Simulation summary

formula & functional & remark & result \\
\hline
isolated Cu_ad on pseudomorphic Cu_2ML/Pt(111) & transition-state theory on r²SCAN+rVV10 with PBEsol's prefactor & not checked against measurements; it's partly embedded in the top layer; the slab's magnetism may be an artefact; the added element's arrangement is assumed; the prefactor is assumed, and may be tenfold off & rate per path of exchange with a surface atom (25 °C) 1.3e+11 s⁻¹ \\
isolated Co adatom on Cu(100) with 25% Ru in the top layer & transition-state theory on r²SCAN+rVV10 with PBEsol's prefactor & not checked against measurements; the slab's magnetism may be an artefact; the added element's arrangement is assumed; the prefactor is assumed, and may be tenfold off & rate per path of exchange with a surface atom (25 °C) 0.047 s⁻¹; rate per path of exchange with a surface atom (100 °C) 31 s⁻¹; rate per path of exchange with a surface atom (250 °C) 49000 s⁻¹; rate per path of exchange with a surface atom (400 °C) 3e+06 s⁻¹ \\
isolated Cu adatom on Au(111) under 3% biaxial tensile strain & transition-state theory on RPBE with r²SCAN+rVV10's prefactor & not checked against measurements; the prefactor is assumed, and may be tenfold off & rate per path of exchange with a surface atom (25 °C) 3e+08 s⁻¹; rate per path of exchange with a surface atom (100 °C) 1.9e+09 s⁻¹; rate per path of exchange with a surface atom (250 °C) 1.6e+10 s⁻¹; rate per path of exchange with a surface atom (400 °C) 5.2e+10 s⁻¹ \\
a single W adatom on Mo(110) with Au in a quarter of its top layer & transition-state theory on RPBE with r²SCAN+rVV10's prefactor & not checked against measurements; the adatom is metastable, as it's lower once it enters or rearranges the surface; the added element's arrangement is assumed; the prefactor is assumed, and may be tenfold off & rate per path of exchange with a surface atom (25 °C) 0.037 s⁻¹; rate per path of exchange with a surface atom (100 °C) 22 s⁻¹; rate per path of exchange with a surface atom (250 °C) 32000 s⁻¹; rate per path of exchange with a surface atom (400 °C) 1.8e+06 s⁻¹ \\
lone Ir adatom on 1.5% biaxially compressed Al(111) & transition-state theory on RPBE & not checked against measurements; the prefactor is assumed, and may be tenfold off & rate per path of exchange with a surface atom (25 °C) 10000 s⁻¹; rate per path of exchange with a surface atom (100 °C) 740000 s⁻¹; rate per path of exchange with a surface atom (250 °C) 1.1e+08 s⁻¹; rate per path of exchange with a surface atom (400 °C) 1.8e+09 s⁻¹ \\
a single Ir adatom on Pd(100) & transition-state theory on r²SCAN+rVV10 with PBEsol's prefactor & this method missed its lab check on barriers; the slab's magnetism may be an artefact; the prefactor is assumed, and may be tenfold off & rate per path of exchange with a surface atom (25 °C) 7900 s⁻¹; rate per path of exchange with a surface atom (100 °C) 410000 s⁻¹; rate per path of exchange with a surface atom (250 °C) 3.6e+07 s⁻¹; rate per path of exchange with a surface atom (400 °C) 4.4e+08 s⁻¹ \\
Pb monomer on W(100) & transition-state theory on RPBE with r²SCAN+rVV10's prefactor & the same calculation in r2SCAN+rVV10 missed its lab check on barriers; the prefactor is assumed, and may be tenfold off & rate per path of exchange with a surface atom (25 °C) 1.5e-13 s⁻¹; rate per path of exchange with a surface atom (100 °C) 1.9e-08 s⁻¹; rate per path of exchange with a surface atom (250 °C) 0.012 s⁻¹; rate per path of exchange with a surface atom (400 °C) 20 s⁻¹ \\
Pt monomer on Ag(110) & transition-state theory on r²SCAN+rVV10 & this method missed its lab check on barriers; the adatom is metastable, as it's lower once it enters or rearranges the surface; the prefactor is assumed, and may be tenfold off & rate per path of exchange with a surface atom (25 °C) 8.5e+07 s⁻¹; rate per path of exchange with a surface atom (100 °C) 6.4e+08 s⁻¹; rate per path of exchange with a surface atom (250 °C) 6.4e+09 s⁻¹; rate per path of exchange with a surface atom (400 °C) 2.3e+10 s⁻¹ \\
Si monomer on Zr(0001) & transition-state theory on PBEsol & the same calculation in r2SCAN+rVV10 missed its lab check on barriers; probably depends on the cell's size; the prefactor is assumed, and may be tenfold off & rate per path of exchange with a surface atom (25 °C) 280 s⁻¹; rate per path of exchange with a surface atom (100 °C) 33000 s⁻¹; rate per path of exchange with a surface atom (250 °C) 7.8e+06 s⁻¹; rate per path of exchange with a surface atom (400 °C) 1.6e+08 s⁻¹ \\
single Cu adatom on a 1-ML pseudomorphic Ru overlayer on Ta(110) & transition-state theory on PBEsol & not checked against measurements; the clean slab's structure differs between functionals; the added element's arrangement is assumed; the prefactor is assumed, and may be tenfold off & rate per path of exchange with a surface atom (25 °C) 1400 s⁻¹; rate per path of exchange with a surface atom (100 °C) 160000 s⁻¹; rate per path of exchange with a surface atom (250 °C) 3.5e+07 s⁻¹; rate per path of exchange with a surface atom (400 °C) 7.6e+08 s⁻¹ \\